bare Ti(0001), surface Ti atom (bonded to 9 Ti, and to O of the adsorbate; level with the adsorbate-free surface's top heavy atom; one of 3 alike) beside reacted acetic acid (split into C2H3O (on Ti) and OH (on Ti)), coverage 0.84 per nm² by r²SCAN on r²SCAN+rVV10 geometries (remark: other products may be lower) -> initial-state Bader charge of Ti (no core hole) 0.10 e, final-state partial charge on Ti from Bader analysis, including the charge of the core hole -0.53 e, peak-to-peak variation of the initial-state titanium 2p3/2 shift among like atoms 0.10 eV